Computed values

crystal  theory  remark  result
isolated Pd adatom on a 1T-HfS₂ monolayer  HSE06//r2SCAN+rVV10  the same calculation in r2SCAN+rVV10 missed its lab check on barriers  adatom migration barrier for hopping in the most favourable direction 0.591 eV
isolated Ir adatom on Al(111) under 3% biaxial tensile strain  r2SCAN+rVV10  not checked against measurements; the adatom is metastable, as it's lower once it enters or rearranges the surface; it's partly embedded in the top layer  adatom migration barrier for hopping in the most favourable direction 0.556 eV; surface exchange barrier 0.023 eV
single Cu adatom on monolayer h-BN under 1.5% of biaxial tension  GGA-PBEsol  the same calculation in r2SCAN+rVV10 missed its lab check on barriers  adatom migration barrier for hopping in the most favourable direction 0.128 eV
a single H adatom on Au(100)  GGA-PBEsol  the same calculation in r2SCAN+rVV10 missed its lab check on barriers  adatom migration barrier for hopping in the most favourable direction 0.206 eV